Calculated properties

[DFT-r2SCAN] o-hafnium oxide (Pca2₁), zirconium replacing hafnium adjacent to hydrogen at an interstitial site (Zr_Hf–Hᵢ), charge +1, C1 symmetry, local vibrational mode: the highest of 3, mainly a stretch of O-H: v = 0 → 1 transition wavenumber in this mode's one-dimensional anharmonic potential = 3380 cm-1, first-overtone band position including anharmonicity = 6563 cm-1, anharmonic fundamental frequency with H replaced by D = 2496 cm-1, anharmonic H/D frequency ratio = 1.354, relative anharmonic shift from the harmonic wavenumber = -5.2 %
[DFT-r2SCAN] rutile germanium dioxide (P4₂/mnm), aluminum replacing germanium adjacent to hydrogen at an interstitial site (Al_Ge–Hᵢ), charge 0, C1 symmetry, local vibrational mode: the highest of 4, mainly a stretch of O-H (remark: the neighbours' giving way would lower it by roughly 2%): v = 0 → 1 transition wavenumber in this mode's one-dimensional anharmonic potential = 3157 cm-1, first-overtone band position including anharmonicity = 6054 cm-1, anharmonic fundamental frequency with H replaced by D = 2346 cm-1, anharmonic H/D frequency ratio = 1.346, relative anharmonic shift from the harmonic wavenumber = -6.9 %